Computed values

1. NaCaBrCl2 [P21/m]: r2SCAN+rVV10 Br 4p orbital occupancy per atom 5.7, occupied Br 4p band center relative to the valence band maximum -0.99 eV, Cl 3p orbital occupancy per atom 5.8, occupied Cl 3p band center relative to the valence band maximum -1.37 eV